Computed values

formula, symmetry, case, functional, remark, result
Mg-doped wurtzite ZnO with Mg on 50% of cation sites, -, "zero external stress, single Zn24Mg24O48 SQS cell, lowest-lying free (unconstrained) switching path found, 48-f.u. cell", r²SCAN+rVV10, -, volume per cation site at the transition state 22.71 Å3; ratio of lattice constants c/a at the transition state 1.370; calculated band gap E_g (at the transition state) 2.52 eV
Cl-covered Ge(001)-2×1, -, "reaction SiH4(g) + Cl* → H* + SiH3Cl(g) (exchange with a surface group; the two bonds swap partners) at a surface Ge atom, 2.56 nm² cell", r²SCAN+rVV10, not checked against measurements, "adsorption energy before reaction (negative if bound) -0.12 eV; reaction energy after desorption of the gaseous product, relative to the separated reactants -0.24 eV; reaction energy excluding product desorption (separated reactants to adsorbed products) -0.38 eV; desorption energy of the volatile product 0.14 eV"
Sc7Cl10, "C2/m, monoclinic", -, optB88-vdW//rev-vdW-DF2, not checked against measurements; has imaginary modes; open d shells are described poorly without a U, "Δ_fH at T = 298 K, harmonic, referenced to Sc(s) + Cl2(g) at p(Cl2) = 1 bar -1.943 eV atom⁻¹"
"SiCl4 adsorbed on Si(100)-(2×1), with one F on each dimer atom", -, "coverage 0.85 per nm², intact", rev-vdW-DF2//r²SCAN+rVV10, not checked against measurements, "energy of adsorption, negative when adsorption is favorable -0.24 eV"